Calculated properties

amorphous Ga2O3, O atom (bonded to 3 Ga; 3.15 Å from the defect) at an O vacancy holding two H (charge +2; as one H on metal and a hydroxyl; the missing O was bonded to 3 Ga; nearest metals Ga at 1.8 Å, Ga at 1.9 Å, Ga at 2.3 Å, Ga at 3.0 Å and Ga at 3.7 Å) | DFT-r2SCAN (remark: such values missed their lab check; a learned potential made the glass) | nuclear quadrupole coupling constant C_Q of ¹⁷O: 4.61 MHz | EFG asymmetry parameter η: 0.60
amorphous In-Ga-Zn oxide (In:Ga:Zn = 3:1:1), O atom (bonded to 2 In and 2 Ga at 1.85 to 2.33 Å), defect-free, quenched sample 8 | r²SCAN with semicore states (remark: such values missed their lab check; a learned potential made the glass) | nuclear quadrupole coupling constant C_Q of ¹⁷O: 1.98 MHz
α-cristobalite SiO2(101) surface with 4.9 single silanol groups per nm², band of the torsion of OH bonded to Si (one mode per cell) at the reacting site after the step O-MoCl4* + SiH4 → O-MoHCl3* + SiH3Cl (earlier: MoCl5 binds at O-H and loses Cl as HCl), simulation cell of 1.6 nm² | rev-vdW-DF2 (remark: such values missed their lab check in r2SCAN+rVV10; the product may have lower forms) | harmonic frequency: 414 1/cm
Si(100)-(2×1):F with F–Si–Si–F dimers, Ru atom (in O2Ru; bonded to 2 O, and to 2 Si of the surface) of reacted RuO4 (split into O2Ru (on Si) and 2 × O (on Si)), surface coverage 0.85 nm⁻² | PBEsol ΔSCF on r²SCAN+rVV10 geometries (remark: not checked against measurements; other products may be lower; less sure, as electrons probably drifted into a level that the hole pulls down; less sure for a transition metal in a compound) | Ru 3d5/2 binding energy shift relative to Ru bonded to 4 O in gas-phase RuO4: -7.02 eV